Mg5AgZn2 (I4/mcm), Cd-for-Zn substitution (Cd_Zn), 12.5% Cd by HSE => density of states within about 0.4 eV of the Fermi level 0.289 states/eV per atom